First-principles data

Compound, Case, Theory, Remark, Result
clean (100) surface of TiN, "surface Ti atom (bonded to H and 5 N; 0.1 Å above the adsorbate-free surface's top heavy atom; one of 2 alike) beside the adsorbed product of the step B2H6 → H* + B2H5* (B2H6 dissociates at its B-H bond), coverage 0.86 per nm²", r²SCAN+rVV10, the product may have lower forms, bonded Ti–H distance 1.76 Å; Ti-N bond length (min) 2.11 Å; longest Ti–N bond 2.22 Å
"TiSi2(001) (Strukturbericht C54, clean surface)", "surface Ti atom (bonded to H and 8 Si, and to C of the adsorbate; level with the adsorbate-free surface's top heavy atom) beside intact adsorbed Ta(NtBu)(NEt2)3, coverage 0.64 per nm²", r²SCAN+rVV10, "the thin slab distorts; the surface is metastable, as it has a lower form; partly dissociated, with a bond stretched by over 18%; at best metastable, as a reacted form is lower; a bond of the surface opens", bonded Ti–H distance 2.15 Å; Ti-Si bond length (min) 2.56 Å; longest Ti–Si bond 2.84 Å; d(Ti–C_ads) 2.69 Å